Computed values

At the LDA level, a neutral Pd-on-Ga antisite (9-fold site) in PdGa5 (I4/mcm) (48-atom cell) shows a N(E) within ~0.4 eV of EF of 0.292 states/eV per atom.

At the HSE06@PBE level, a neutral sulfur-site vacancy (V_S) (site 2 of 3) in Pb7S6Se (C2/m) (28-atom simulation cell) shows a computed largest Eg near the Fermi energy of 0.580 eV and a computed ε(lowest unoccupied) − ε(highest occupied) of 0.580 eV.

At the r2SCAN level, Mg4GeSiO8 (P3m1) shows a cell length a of 5.956 Å and a length of lattice vector c of 4.856 Å.

As measured, AlN (P63mc) has a formation enthalpy of -76.1 kcal/mol, or -1.65 eV/atom (298 K, dissociation pressure). At the PBEsol level, wurtzite AlN (remark: doubtful: it includes the strain energy of another functional's geometry) shows a ΔEf of -1.53 eV atom⁻¹.

According to AM05, ZrHfO4 (Pc) (remark: doubtful: it includes the strain energy of another functional's geometry) has an enthalpy of mixing ΔH_mix from the Pca21 end members HfO2 and ZrO2 of 0.048 meV per atom.

According to PBEsol, a cadmium-for-indium substitution (Cd_In) (site 1 of 2) in GaInPSb (Pm) (1 in every 8 substituted) has a cell length a of 6.073 Å, a b-axis length of 4.149 Å, a length of lattice vector c of 8.438 Å, an average distance from the impurity site to the 4 nearest atoms of 2.667 Å and a volumetric strain based on volume per atom of -0.885 %.

According to PBE, a neutral Si vacancy in Hf2Si (I4/mcm) (24-atom cell) has a N(E) within ~0.4 eV of EF of 0.515 states/eV per atom.

At the WC level, the (11-20) surface of Cd2AsCl (P3m1) (6.6 Å film) (remark: doubtful: it includes the strain energy of another functional's geometry) shows a surface energy σ of 0.19 J m⁻².

According to r2SCAN+D3(BJ), a 2D sheet of InTe (P-6m2) (2-layer) (remark: doubtful) has an electron effective mass m* of 0.33 m_e.

At the optB88-vdW level, a 2D sheet of SnTaS4 (P2/m) (1L) shows a ΔEf of -0.77 eV atom⁻¹.

In experiments on the (001) surface of MgO (Fm-3m), the surface energy is 1.2 J/m² ((001) face, extrapolated to 0 K). At the PBE level, the MgO(001) surface (Fm-3m) (d_slab = 16.8 Å) (remark: doubtful: it includes the strain energy of another functional's geometry) shows a surface energy σ of 0.83 J m⁻².

According to PET-OMAD-S (machine-learned potential), SeS2 (C2) (remark: doubtful: it includes the strain energy of another functional's geometry) has an alloy formation energy referenced to the P3121 phases of selenium and sulfur of 24.75 meV per atom.

According to PET-MAD-S 1.6 (machine-learned potential), the Zr2HfS6(11-20) surface (P-3m1) (d_slab = 7.0 Å) has a surface energy σ of 0.20 J m⁻².

According to PBE, the TiGeSi(110) surface (F222) (d_slab = 4.3 Å) has a N(E) within ~0.2 eV of EF of 0.534 states/eV per atom.

At the r2SCAN+D3(BJ) level, the (0001) surface of Cs (P63/mmc) (17.6 Å film) (remark: doubtful: it includes the strain energy of another functional's geometry) shows a surface energy σ of 0.08 J m⁻².

According to PW91, WC-type VN (P-6m2) has a N(E) within ~0.4 eV of EF of 0.212 states/eV per atom.

At the SCAN level, Ga4SeS3 (P3m1) (-2.4% biaxial strain in the (0001) plane) shows a computed largest Eg near the Fermi energy of 1.897 eV and a computed ε(lowest unoccupied) − ε(highest occupied) of 1.897 eV.

According to PBE, a neutral silicon-site vacancy (V_Si) (next to 2 Ge, 3 Si and 5 W) in W2GeSi3 (Cmmm) (24-atom cell, chemical potentials of the pure elements) (remark: doubtful: it includes the strain energy of another functional's geometry) has an E_form of 1.89 eV.

According to PBE+D3(BJ), a 2D sheet of Bi2MnSe2Te2 (R-3m) (2-layer) has a largest local magnetic moment (spin contribution) of 4.149 μ_B.

According to PBEsol, an oxygen-for-nitrogen substitution (O_N) (site 2 of 6) in Nb2ZrHf3N6 (P3m1) (1 in every 18 substituted) (remark: doubtful: it includes the strain energy of another functional's geometry) has a substitution energy E_sub of -1.03 eV.

At the PBE level, the (010) surface of Be3ZnO4 (Amm2) (6.8 Å film) shows an avg. NN distance rNN of 1.540 Å, a separation of the film's two opposite outermost atomic planes of 6.518 Å and a separation of the closest pair of atoms of 1.443 Å.

According to PBE+D3(BJ), the Al2NP(11-20) surface (R-3m) (d_slab = 4.7 Å) has a N(E) within ~0.2 eV of EF of 0.316 states/eV per atom.

At the PBE level, a neutral zirconium self-interstitial (Zr_i) in PtZrSi (Pnma) (24-atom cell, chemical potentials of the pure elements) shows an E_form of 7.83 eV.

According to GFN1-xTB (tight binding), WMoNbTaSe8 (Pmm2) has a cell volume per atom of 18.7 Å³ per atom.